Q: What does DFT-r2SCAN give for BaAcH3 (P3m1)?
A: The volume per atom is 20.6 Å³/atom.

Task: estimate the DFT-r2SCAN result for Ca4Ge3Si2O14 (P321).
Answer: volume per atom 12.6 Å³/atom

Task: estimate the DFT-r2SCAN result for LaPt2Cd3 (P6/mmm).
Answer: volume per atom 21.4 Å³/atom

Task: estimate the DFT-PBE result for NaZrIn2 (P4/mmm).
Answer: volume per atom 24.2 Å³/atom